Simulation summary

| Crystal | Space group | Case | Theory | Remark | Result |
|---|---|---|---|---|---|
| Ba8Al10O41B12 | P-1 | K_Ba, 2i Wyckoff site with reduced coordinates (0.28, 0.45, 0.86) | r2SCAN with HSE06 band edges | further charges may be stable | charge-state transition level (1-/0) referenced to the VBM 1.86 eV; charge-state transition level (1-/0) under the CBM 4.39 eV |
| wurtzite GaN | P63mc | P on N's site next to Sc on Ga's site | HSE06 hybrid DFT | - | total magnetization for charge state q = +1 1 Bohr magnetons; total magnetization for charge state q = 0 0 Bohr magnetons |
| ZnH2Se2O8 | P21/c | (001)-oriented surface, O-terminated, with H, O (out of SeO), Se (out of SeO), O and O beneath | r2SCAN meta-GGA | - | energy of filled surface states above the top of the valence band 0.40 eV; average surface stress (f_xx + f_yy)/2 (positive in tension) 0.2 N/m |
| tungstenite (tungsten disulfide) | P63/mmc | (V_S–N_S) defect complex | r2SCAN meta-GGA | - | charge-state transition level (0/1+) referenced to the VBM 0.17 eV; charge-state transition level (1-/0) referenced to the VBM 0.29 eV |